r2SCAN+rVV10 run on α-cristobalite SiO2(101) with 4.9 single silanols per nm², band of the Hf-Cl stretch of Cl bonded to Hf (2 modes per cell) at the reacting site after the step O-HfCl3* + tBuOH → O-HfCl2(OtBu)* + HCl (earlier: HfCl4 binds at O-H and loses Cl as HCl), 1.6 nm² cell (remark: the product may have lower forms) finished: mean bond distance of the stretching bonds = 2.351 Å, k∥ (Cartesian, interatomic, along the bond) = 12.3 eV/Å²
DFT (PBEsol) run on silicon (111) surface terminated with one OH group per outermost atom, band of the Si-O stretch of O bonded to Mo and Si (mixed with the Mo-O stretch of O bonded to Mo and Si; motion of the slab's own bonds; one mode per cell) at the reacting site after the step O-H* + MoO2Cl2 → O-MoO2Cl* + HCl, A_cell = 1.2 nm² (remark: an idealized termination; the product may have lower forms) finished: mean bond distance of the stretching bonds = 1.719 Å